Simulation summary

We ran HSE06 ΔSCF on r2SCAN+rVV10 geometries on a surface Ge atom (bonded to 3 Ge, and to In of the adsorbate; 0.3 Å below the adsorbate-free surface's top heavy atom) beside reacted InMe3 (split into C2H6In (on Ge) and CH3 (on Ge)) on bare Ge(100) in the p(2×2) buckled-dimer reconstruction (adsorbate coverage of 0.78 per nm²) (remark: its lab check passed, but had no case like this; a 3p hole stands in for the 3d one; other products may be lower) and found that its BE(Ge 3d5/2) relative to E_vac of the surface prior to adsorption (single-line experimental calibration) is 33.69 eV and its binding energy offset of the germanium 3d5/2 photoemission peak from the substrate's own peak is -0.13 eV.